Calculated properties

aqueous [Ga(CH4N2S)(H2O)5]³⁺, octahedral, singlet, ligand bound by 1 S; ligand, in any protonation state: thiourea by B3LYP-D4/C-PCM with 12 explicit outer waters → average Ga–S(ligand) bond length 2.401 Å, Ga–water bond distance (avg.) 2.023 Å, H-bond count with outer waters (solute as donor) 13, number of solute–outer water hydrogen bonds with the solute as acceptor 0.00